Calculated properties

[rev-vdW-DF2//r²SCAN+rVV10] clean Si(001)-2×1, reaction GeH3SiH3(g) → GeH3* + SiH3* (dissociative adsorption; the two halves go to opposite ends of two neighbouring dimers) at whichever two nearby dimer atoms give the lowest path (bare Si and bare Si), 2.36 nm² cell (remark: not checked against measurements): adsorption energy before reaction (negative if bound) = -0.68 eV, E_rxn at the most stable site found (product vs. separated reactants) = -2.36 eV